{"compound": "Si-terminated tetragonal MoSi₂(112) surface with one Si atom at 2.5 Å depth replaced by Ir", "method": "rev-vdW-DF2", "z(Ir) − z(top atoms of clean surface) [Å]": -2.19, "displacement Δr of Ir from its nominal lattice site [Å]": 0.34, "r(Ir–nearest Si) [Å]": 2.46, "r(Ir–nearest Mo) [Å]": 2.53, "Ir Bader charge [e]": -1.10, "maximum relaxation distance of any host atom [Å]": 0.35}